Calculated properties

When one Pd atom on free-standing graphene with a single C vacancy under 6% biaxial tensile strain (at its landing site) is calculated with r²SCAN+rVV10, the net atomic charge of Pd from Bader analysis is 0.45 e, the Pd magnetic moment (Hirshfeld) is 0.00 Bohr magnetons, the total spin moment M_tot is 0 Bohr magnetons and the nearest-neighbor Pd–C distance is 1.94 Å.